Within r²SCAN, CrRh4CuGa2 (space group P4/mmm) is found to have a formation energy of -0.48 eV atom⁻¹. Within r²SCAN, tetragonal AlBSe4Zn (space group I-4, No. 82) is found to have a conduction-band effective mass of 0.24 m_0. Within r²SCAN, monoclinic Au2GeS2Se2Sr (space group C2, No. 5) is found to have a crystal density of 6.145 g/cm³, an average nearest-neighbor distance of 2.397 Å, a cell length a of 10.93 Å, a length of lattice vector b of 6.511 Å, a unit-cell parameter c of 7.655 Å and a mean distance between the gold site and the 5 closest atoms of 2.864 Å. Within mTASK, cubic AlCoMnTa (space group F-43m, No. 216) (pressurized to 1.5 GPa) is found to have a theoretical band-gap energy of 0.57 eV. trigonal MoNbS3Se (space group P3m1, No. 156) (+1.5% uniaxial strain parallel to [11-20]) was studied in rev-vdW-DF2, where its mean density of states in a window of roughly ±0.2 eV centred on EF equals 0.505 states/eV per atom, its strain energy Es equals 2.122 meV atom⁻¹ and its σ_uniaxial (tensile > 0) equals 2.291 GPa. Y4GeO8 (space group C2/m) was studied in r2SCAN+rVV10 (remark: doubtful), where its hole conductivity effective mass (directional harmonic mean) equals 7.748 m_0. Within SCAN+rVV10, monoclinic MgS3Te2Zn4 (space group Cm, No. 8) (remark: doubtful: it includes the strain energy of another functional's geometry) is found to have a formation energy of -0.85 eV atom⁻¹. Ca2AsH (space group P-3m1) was studied in r²SCAN (remark: doubtful), where its hole conductivity effective mass (directional harmonic mean) equals 0.866 m_0.